Calculated properties

Q: What does r²SCAN give for monoclinic Al3CoW4 (space group Cm)?
A: The mean radius of the first coordination shell around the tungsten site is 2.823 angstrom.